DFT results

wurtzite gallium(III) nitride, substitutional Re impurity at the Ga site, charge +2, spin 1, about C3v symmetry, nucleus: Re with 4 N at 1.91 to 1.94 Å, part of the defect and with the most spin
functional: DD-PBE0 on HSE06 geometries
remark: transition-metal guests' couplings missed their lab check; the orbital term is left out, and may be large
axial ¹⁸⁷Re hyperfine coupling b (A∥ = a + 2b): 23.3 MHz

wurtzite aluminium nitride, substitutional Re impurity at the Al site, charge +2, spin 1, about C3v symmetry, nucleus: Re with 4 N at 1.91 to 1.97 Å, part of the defect and with the most spin
functional: PBEsol on HSE06 geometries
remark: transition-metal guests' couplings missed their lab check; the orbital term is left out, and may be large
axial ¹⁸⁷Re hyperfine coupling b (A∥ = a + 2b): 54.2 MHz